DFT (PBEsol) gives the band of the O-H stretch of OH bonded to Hf and Si (one mode per cell) at the reacting site after the step Hf-O-H* + SiCl4 → Hf-O-SiCl3* + HCl (earlier: HfCl4 binds at O-H and loses Cl as HCl, then H2O replaces the grafted group's Cl with OH, releasing HCl (three times)) on OH-terminated α-cristobalite SiO2(101) with 4.9 single Si-OH groups per nm² (1.6 nm² per periodic cell) (remark: not checked against measurements; a dipole slope is far from the other methods'; the product may have lower forms) an out-of-plane IR intensity per cell of 20 km/mol.